Computed values

tetragonal Cr3GaN (P-4m2); DFT (r2SCAN); minimum optical phonon frequency at q = 0: 138 cm⁻¹; highest zone-centre vibrational wavenumber excluding the longitudinal-optical (LO) shift: 615 cm⁻¹